Crystal, Space group, System, Theory, Remark, Result, observed
C15 Al2Sc, "Fd-3m, #227", +4.5% biaxial strain in the (001) plane, PBEsol, -, cell volume per atom 19.1 Å³/atom, -
Pb2ZrTiO6, P4/mmm, -, PBE, doubtful, me* 0.79 m_0, -
CdPbSe2, P-4m2, -, PBE, -, orientationally averaged effective hole mass (harmonic average) 0.682 m_0, -
Cs6CoZnCl10, I-42m, at 4.5 GPa, PBEsol, -, theoretical VBM–CBM gap 1.00 eV, -
SnGeSi2O8, C2, "+3% biaxial strain in the (001) plane, other dimensions held", HSE06@PBE, -, "theoretical direct gap Eg,dir 5.139 eV", -
WMo3S8, Imm2, +1.6% biaxial strain in the (010) plane, GFN1-xTB (tight binding), doubtful: it relaxed to a cell whose proportions differ from the given one's by over 8%, cell volume per atom 18.1 Å³/atom, -
CrFeO3, "R32, #155", "+2.25% biaxial strain in the (11-20) plane, other dimensions held", PBE, -, avg. NN distance rNN 1.978 Å; minimum distance from Cr to its nearest neighbors 1.969 Å; longest Cr bond length in the first coordination shell 2.065 Å, -
ordered In0.5Ga0.5Bi, "P3m1, #156", -, PET-OMat-S (machine-learned potential), without LO-TO splitting, highest-frequency Γ mode without LO–TO splitting 158 cm^-1, -
CoCu5Sn6, R-3, +1.5% biaxial strain in the (0001) plane, AM05, -, "near-Fermi-level density of states (DOS, window half-width ≈ 0.4 eV) 0.486 states/eV per atom", -
ordered Ge0.1Si0.9, "R3m, #160", -1.5% biaxial strain in the (0001) plane, PBE, -, theoretical VBM–CBM gap 0.43 eV, -
Cd3Sb2, "Pn-3m, #224", -, rVV10, doubtful: it includes the strain energy of another functional's geometry, formation energy per atom 0.16 eV/atom, Cd3Sb2 (phase not stated): formation enthalpy -4 kcal/mol
AlAs2Ga5P4, "Cm, #8", "-4.5% biaxial strain in the (100) plane, other dimensions held", PBEsol, -, ΔE vs. the undeformed cell 54.79 meV/atom; average in-plane stress (tensile positive) -10.09 GPa, -
Cr5O8Tl, "Pmna, #53", -, PBE+U, -, magnetization M 1.21 μB/atom, -
ordered Zr0.2Ti0.8N, "Immm, #71", -1% biaxial strain in the (001) plane, r2SCAN, -, lattice parameter a 3.020 Å; b 4.292 Å; lattice constant c 15.36 Å; density ρ 5.882 g cm⁻³; avg. NN distance rNN 2.117 Å; minimum distance from N to its nearest neighbors 2.108 Å, -
WZ indium arsenide, -, "+2.4% biaxial strain in the (11-20) plane, other dimensions held", SevenNet-l3i5 (machine-learned potential), -, lowest zone-center optical phonon frequency (negative if imaginary) 50.28 cm^-1, -
NaAu2, Fd-3m, -, LDA, -, Hill-averaged Poisson ratio 0.335; longitudinal acoustic velocity (polycrystalline average) 3.460 km s⁻¹; polycrystalline transverse sound velocity 1.724 km s⁻¹; Debye temperature ΘD from the average sound velocity 214.5 K, -